{"formula": "Al5GaN6", "sg": "P31m", "case": "-4.5% uniaxial strain along [0001]", "xc": "PBEsol", "lattice constant a [Å]": 5.468, "lattice parameter c [Å]": 4.799, "crystal density [g/cm³]": 3.858, "nearest-neighbor distance averaged over all atoms [Å]": 1.883, "distance from aluminum to the closest atom in its first coordination shell [Å]": 1.877, "distance from Al to its farthest first-shell neighbor [Å]": 1.890}
{"formula": "SSeW", "case": "2D sheet, both in-plane lattice constants changed by +1.6%", "xc": "PBEsol+SOC", "remark": "doubtful", "E_vac − E_CBM [eV]": 3.61}